Compound & Symmetry & Theory & Result \\
\hline
cubic CuSi & F$\bar{4}$3m & PBEsol+D3(BJ) & E$_f$ 0.7 eV/atom \\
tetragonal SrCu$_4$Ge$_3$ & P4/mmm & HSE & bulk elastic modulus 83 GPa \\